transition-state theory on ωB97M-V//r²SCAN+rVV10 run on β-Si3N4 (0001) surface with NH2 and NH densities of 6.0 and 6.0 nm⁻², respectively, reaction N-GaEt2* + NH3 → N-GaEt(NH2)* + C2H6 (co-reactant's ligand exchange; following N-H* + GaEt3 → N-GaEt2* + C2H6; the grafted Ga is bonded to one N and one NH2 of the surface), surface supercell of 1.50 nm² (remark: r2SCAN+rVV10 missed its lab check on barriers) finished: log10 of the rate constant of crossing the barrier in s⁻¹ (from the adsorbed state, 300 °C) = -0.8, log10 of the rate constant of crossing the barrier in s⁻¹ (from the adsorbed state, 400 °C) = 1.3
transition-state theory on HSE06-D3(BJ)//r²SCAN+rVV10 with a CCSD(T) cluster correction run on α-cristobalite SiO2(101) surface with 4.9 NH2/nm², reaction N-H* + InMe3 → N-InMe2* + CH4 (first ligand exchange), simulation cell of area 1.63 nm² (remark: r2SCAN+rVV10 missed its lab check on barriers; the surface is metastable, as it has a lower form) finished: log10 of the rate constant of crossing the barrier in s⁻¹ (from the adsorbed state, 100 °C) = -6.1, log10 of the rate constant of crossing the barrier in s⁻¹ (from the adsorbed state, 200 °C) = -2.1, log10 of the rate constant of crossing the barrier in s⁻¹ (from the adsorbed state, 300 °C) = 0.5, log10 of the rate constant of crossing the barrier in s⁻¹ (from the adsorbed state, 400 °C) = 2.3
transition-state theory on rev-vdW-DF2//r²SCAN+rVV10 run on otherwise clean Si0.5Ge0.5(001)(2×1) of an unrelaxed epilayer lattice-locked to silicon, −2.0% biaxial strain, reaction H* + H* → H2(g) (recombinative desorption) at the two atoms of one dimer (Si-H and Si-H), surface supercell of 2.36 nm² (remark: r2SCAN+rVV10 missed its lab check on barriers; one random arrangement of the alloy) finished: log10 of the rate constant of crossing the barrier in s⁻¹ (400 °C) = -3.1, log10 of the rate constant of crossing the barrier in s⁻¹ (600 °C) = 0.7, log10 of the rate constant of crossing the barrier in s⁻¹ (800 °C) = 3.1, log10 of the rate constant of crossing the barrier in s⁻¹ (1000 °C) = 4.8
transition-state theory on HSE06-D3(BJ)//r²SCAN+rVV10 run on (2×1)-reconstructed Si(100) carrying one Br on every dimer atom, etch step (*Si)SiBr3 → *SiBr + SiBr2(g) (SiBr2 leaving; once the site has reacted with 2 HBr), cell area 1.18 nm² (remark: r2SCAN+rVV10 missed its lab check on barriers; includes the strain of a crowded layer) finished: log10 of the rate constant of crossing the barrier in s⁻¹ (25 °C) = -9.0, log10 of the rate constant of crossing the barrier in s⁻¹ (250 °C) = 0.6, log10 of the rate constant of crossing the barrier in s⁻¹ (600 °C) = 5.8
transition-state theory on RPBE//r²SCAN+rVV10 run on H-covered 4H-SiC(0001) with bilayer steps, reaction H* + H* → H2(g) (recombinative desorption) at an atom of a step's edge and the lower terrace's nearest (C-H and Si-H), 2.62 nm² cell (remark: r2SCAN+rVV10 missed its lab check on barriers) finished: log10 of the rate constant of crossing the barrier in s⁻¹ (1100 °C) = 1.8, log10 of the rate constant of crossing the barrier in s⁻¹ (1350 °C) = 3.8, log10 of the rate constant of crossing the barrier in s⁻¹ (1600 °C) = 5.4
transition-state theory on ωB97M-V//r²SCAN+rVV10 run on hydroxylated wurtzite ZnO(0001), with 5.6 bridging OH per nm², etch step *Zn + *OH + HF(g) → *Zn-F + H2O(g) (HF turning OH into H2O), cell area 1.08 nm² (remark: not checked against measurements; a higher saddle may lie on the way; the polar slab has an unscreened field; the products lie above the transition state; the saddle covers only a later part of the step) finished: log10 of the rate constant of crossing the barrier in s⁻¹ (from the start of the path, 25 °C) = 10.4, log10 of the rate constant of crossing the barrier in s⁻¹ (from the start of the path, 250 °C) = 11.5, log10 of the rate constant of crossing the barrier in s⁻¹ (from the start of the path, 600 °C) = 12.1
transition-state theory on ωB97M-V//r²SCAN+rVV10 run on hydroxylated hexagonal La2O3(0001) with a surface OH concentration of 10.0 × 10¹⁴ cm⁻², reaction O-H* + O-Hf(NEtMe)3* → (O)2Hf(NEtMe)2* + HNEtMe (later ligand exchange; following O-H* + Hf(NEtMe)4 → O-Hf(NEtMe)3* + HNEtMe; the grafted Hf is bonded to one O and one OH of the surface), surface supercell of 1.20 nm² (remark: r2SCAN+rVV10 missed its lab check on barriers) finished: log10 of the rate constant of crossing the barrier in s⁻¹ (100 °C) = 10.3, log10 of the rate constant of crossing the barrier in s⁻¹ (200 °C) = 10.8, log10 of the rate constant of crossing the barrier in s⁻¹ (300 °C) = 11.2, log10 of the rate constant of crossing the barrier in s⁻¹ (400 °C) = 11.4
transition-state theory on r²SCAN+rVV10 run on H-covered GaN(0001), strained by +1.5% in its plane, reaction H* + H* → H2(g) (recombinative desorption) at two neighbouring top atoms (Ga-H and Ga-H), H on three top atoms in four, 1.08 nm² cell (remark: this method missed its lab check on barriers) finished: log10 of the rate constant of crossing the barrier in s⁻¹ (700 °C) = 2.0, log10 of the rate constant of crossing the barrier in s⁻¹ (900 °C) = 4.2, log10 of the rate constant of crossing the barrier in s⁻¹ (1100 °C) = 5.8
transition-state theory on r²SCAN+rVV10 run on (0001)-oriented α-Al2O3 with a hydroxylated surface, 15.3 bridge-bonded OH per nm², reaction O-H* + SiHCl3 → O-SiHCl2* + HCl (first ligand exchange), surface supercell of 1.37 nm² (remark: this method missed its lab check on barriers) finished: log10 of the rate constant of crossing the barrier in s⁻¹ (from the adsorbed state, 300 °C) = 7.2, log10 of the rate constant of crossing the barrier in s⁻¹ (from the adsorbed state, 400 °C) = 7.9
transition-state theory on HSE06-D3(BJ)//r²SCAN+rVV10 with a ωB97M-V cluster correction run on H/Ge(111) at a coverage of one H on every top-layer Ge atom, etch step (*Ge)3GeF + HF(g) + HF(g) → (*Ge)2GeF2 + *GeH + HF(g) (HF breaking the Ge-Ge back bond, with a second HF as the proton's relay), in-plane cell area of 1.25 nm² (remark: r2SCAN+rVV10 missed its lab check on barriers) finished: log10 of the rate constant of crossing the barrier in s⁻¹ (from the adsorbed state, 25 °C) = -26.4, log10 of the rate constant of crossing the barrier in s⁻¹ (from the adsorbed state, 250 °C) = -9.8, log10 of the rate constant of crossing the barrier in s⁻¹ (from the adsorbed state, 600 °C) = -1.0
transition-state theory on ωB97M-V//r²SCAN+rVV10 run on AlN(10-10) surface with every top-layer Al capped by one NH2 and every top-layer N capped by one H, reaction N-AlMeCl* + NH3 → N-AlCl(NH2)* + CH4 (co-reactant's ligand exchange; following N-H* + AlMe2Cl → N-AlMeCl* + CH4; the grafted Al is bonded to one N and one NH2 of the surface), surface supercell of 0.93 nm² (remark: r2SCAN+rVV10 missed its lab check on barriers) finished: log10 of the rate constant of crossing the barrier in s⁻¹ (from the adsorbed state, 300 °C) = -1.9, log10 of the rate constant of crossing the barrier in s⁻¹ (from the adsorbed state, 400 °C) = 0.4
transition-state theory on r²SCAN+rVV10 run on (111) surface of platinum carrying 0.9 Cl per nm² on the terrace, etch step *PtCl2 + *Cl → PtCl3(g) (the Pt is an adatom, and takes Cl from the terrace), cell area 1.07 nm² (remark: not checked against measurements; a higher saddle may lie on the way; its electronic state is in doubt; the products lie above the transition state) finished: log10 of the rate constant of crossing the barrier in s⁻¹ (25 °C) = 1.9, log10 of the rate constant of crossing the barrier in s⁻¹ (250 °C) = 6.6, log10 of the rate constant of crossing the barrier in s⁻¹ (600 °C) = 9.1